## cubic Si(CN₂)₂ (space group Pn-3m)
r²SCAN results
highest NQR line (N): 1.59 MHz

## cubic Ba₂BiIrO₆ (space group Fm-3m)
r²SCAN results
highest NQR line (O): 1.69 MHz